| formula | method | ΔE of the hop [eV] | migration barrier Em [eV] |
|---|---|---|---|
| B jump via O–Si⁴⁺–O in a-SiO₂ (model B, strain ε = +8.0%, site 30, θ(Si–O–Si) = 128°, 138°) | PET-MAD (a learned potential) | -3.67 | 1.45 |
| O hopping along O-Si⁴⁺-O at a Si(001)/SiO2 interface, model A (around 20: Si-O-Si 144° and 132°) at +8.0% strain with charge +1 | PET-MAD (a learned potential) | -0.0118 | 0.984 |